[r2SCAN+rVV10] TaNb2WS8 (Imm2): average volume per atom = 19 Å3/atom
[r²SCAN] MoAu2 (#191): D_calc = 16.13 g cm⁻³, average distance from each atom to its closest neighbor = 2.687 Å, unit-cell parameter a = 4.656 Å, c lattice constant = 2.687 Å, mean bond length between the Au site and its 11 nearest neighbours = 2.861 Å